Calculated properties

Crystal, Symmetry, Case, Functional, Result
MnTiTe4, "C2/m, monoclinic", (100) in-plane biaxial strain of +1.6%, MS0, net magnetization 0.55 μB per atom
RuCrP, "Pnma, orthorhombic", (001) in-plane biaxial strain of +1.6%, PBEsol, largest on-site spin moment 2.454 μB; energy relative to the unstrained structure 7.076 meV per atom; mean in-plane stress σ∥ (positive = tensile) 5.635 GPa